Calculations on Ti3Ni4As4 (P-43m) with r²SCAN yield a G of 73 GPa and a Young modulus of 188 GPa.
With r²SCAN, we obtain for the (100) face of orthorhombic HfTcV (No. 74) an E$_{vac}$ − E$_{F}$ of 3.92 eV.